| Crystal | Space group | System | Theory | Remark | Total magnetic moment per atom [μB/atom] |
|---|---|---|---|---|---|
| FeNiB | #46 | - | DFT (PBEsol) | - | 0.69 |
| CoCu | #187 | - | DFT (PBE) | - | 0.79 |
| Sr2RuPbO6 | #12 | - | DFT (PBE) | - | 0.20 |
| (100) FeCoNi surface | #44 | 3.6 Å slab | DFT-LDA | doubtful | 1.69 |
| TiFeCl6 | #146 | - | rev-vdW-DF2 | - | 0.50 |
| CrTiN2 | P4/mmm | - | DFT-LDA | - | 0.57 |
| VAlO3 | R-3 | - | AM05 | - | 0.40 |
| FeCo2Ni2 | - | (100) film, about 11 Å thick (on the ordered crystal's own axes), with Pt for the outermost Co | r2SCAN meta-GGA | - | 1.43 |